DFT results

Task: estimate the r²SCAN result for HfCo5Al4 [P4/mmm].
Answer: largest spin moment within a sphere 1.07 μB